Simulation summary

r2SCAN meta-GGA run on diamond cubic Si (space group Fd-3m, No. 227), antimony–bismuth defect pair (Sb_Si–Bi_Si), net spin 1 μB at charge +1 and 0 μB at charge 0 (remark: it has rearranged away from the named sites; the pair isn't bound at some charges) finished: mass-weighted displacement ΔQ between the charge states (+1/0) = 10.01 amu^½ Å, largest displacement of an atom between the charge states (+1/0) = 0.69 Å
GGA-PBEsol run on Sn5 cluster on Rh(111), lowest flat-lying form finished: shortest Sn-Sn distance within the cluster = 3.19 Å, shortest distance to a surface Rh atom = 2.59 Å, net Bader charge on the cluster = 2.19 e, net Hirshfeld spin moment on the cluster = 0.0 μB, adhesion energy against the free cluster frozen in this shape (positive if bound) = 16.43 eV
HSE06 hybrid DFT run on ferroelectric LiO3Ta (space group R3c, No. 161), cobalt substitutional on tantalum (remark: a charge may not be stable; less sure for a partly filled d or f shell; the host's gap is unsure; this method missed its lab check) finished: transition level above valence band (+4/+3) = 0.99 eV, transition level below conduction band (+4/+3) = 4.43 eV
rev-vdW-DF2 run on ZrF2 adsorbed on Al-terminated D023-ZrAl3(110) (remark: this method missed its lab check) finished: formation energy (against Zr(s), HF(g) and H2(g)) = -4.09 eV
transition-state theory with Eckart tunneling on ωB97M-V//ωB97X-D3(BJ) run on gas-phase reaction Ru(acac)2(CO) + SiH3NHSiH3 → RuH(N(SiH3)2)(acac)2(CO), second reactant: a molecular model of an imide bridge; surface modeled: silicon nitride; acac: acetylacetonate (remark: not checked against measurements) finished: log10 of the reaction probability per collision (100 °C, high-pressure limit) = -23.9, log10 of the reaction probability per collision (200 °C, high-pressure limit) = -20.3, log10 of the reaction probability per collision (300 °C, high-pressure limit) = -17.9, log10 of the reaction probability per collision (400 °C, high-pressure limit) = -16.2
RPBE at r²SCAN's lattice run on CuAu-I ordered As2GaIn (space group P-4m2, No. 115), sulfur–beryllium defect pair (S_As–Be_Ga), In and Ga in alternate (001) planes (the real alloy is mostly random), charge 0, Cs symmetry, local vibrational mode: the highest of 3 finished: harmonic wavenumber (64-site cell, one k-point) = 438 cm-1
RPBE on rescaled r²SCAN geometries run on tetragonal MoSi2 (space group I4/mmm, No. 139), (001) cleavage through a layer of substitutional Fe on Mo sites, C11b structure, 2.44 Fe per nm² or 1 per 4 primitive cells of the plane, neutral cell, cut between atomic planes 1.33 Å apart, with Si outermost on both sides (remark: not checked against measurements) finished: change in the rigid work of separation per Fe atom (from the pure crystal's) = -0.84 eV, peak traction (in rigid separation, estimated at r2SCAN's peak opening) = 30.3 GPa, relative change in the peak traction (from the pure crystal's, estimated at r2SCAN's peak opening) = -5.9 %
r²SCAN on HSE06 geometries run on monoclinic HfO2, zirconium–fluorine defect pair (Zr_Hf–F_O), charge 0, spin 1/2, on the O site with 3 Hf at a mean 2.08 Å, about C1 symmetry, nucleus: Hf with 7 O at 2.04 to 2.25 Å, 5.79 Å from the atom with the most spin finished: net spin on the atom (in its Voronoi cell) = 0.004 electrons
ωB97M-V/SMD//B3LYP-D4 with 12 explicit outer waters run on reaction [Zr(H3SiO4)(OH)(H2O)6]²⁺ ⇌ [Zr(H3SiO4)(OH)2(H2O)3]⁺ + 2 H2O + H⁺ in aqueous solution, ligand, in any protonation state: silicate (remark: this method missed its lab check; the method's mean absolute error on like measurements is 1.6 log units) finished: pKa at 25 °C = 3.9, standard Gibbs energy of reaction at 25 °C = 22.1 kJ/mol
BEEF-vdW on rev-vdW-DF2 geometries run on adsorbate-free β-phase Ga2O3(010), ordered monolayer of the thiol C10H5F17S (R-SH → RS* + H*, R = 1H,1H,2H,2H-perfluorodecyl, H* on a surface anion), 1.46 molecules per nm², 1 per cell (remark: not checked against measurements; the uncoated surface has a lower, rebuilt form) finished: reaction energy per molecule (from the uncoated surface and the gas, negative if favourable) = -3.18 eV
transition-state theory on RPBE//r²SCAN+rVV10 run on hydroxylated α-phase Al2O3(0001) at 15.3 bridging OH per nm², reaction O-H* + O-Y(OH)2* → (O)2Y(OH)* + H2O (condensation; following O-H* + YCp3 → O-Y(C5H5)2* + CpH and then O-Y(C5H5)2* + H2O → O-Y(C5H5)(OH)* + CpH and then O-Y(C5H5)(OH)* + H2O → O-Y(OH)2* + CpH; the grafted Y is bonded to one O and two OH of the surface), 1.37 nm² cell (remark: not checked against measurements; the products lie above the transition state) finished: log10 of the rate constant of crossing the barrier in s⁻¹ (100 °C) = 4.3, log10 of the rate constant of crossing the barrier in s⁻¹ (200 °C) = 6.0, log10 of the rate constant of crossing the barrier in s⁻¹ (300 °C) = 7.1, log10 of the rate constant of crossing the barrier in s⁻¹ (400 °C) = 7.9
G0W0@ωB97X-D3(BJ)//ωB97X-D3(BJ) run on gaseous Co(NMe2), name: (dimethylamido)cobalt (remark: not checked against measurements; a ground state's spin is unsure; spin-contaminated) finished: binding energy of occupied level 1 (counted from the highest, with levels of like energy grouped) = 6.8 eV, binding energy of occupied level 2 (counted from the highest, with levels of like energy grouped) = 7.4 eV, binding energy of occupied level 3 (counted from the highest, with levels of like energy grouped) = 7.7 eV, binding energy of occupied level 4 (counted from the highest, with levels of like energy grouped) = 8.0 eV, binding energy of occupied level 5 (counted from the highest, with levels of like energy grouped) = 8.3 eV, binding energy of occupied level 6 (counted from the highest, with levels of like energy grouped) = 8.6 eV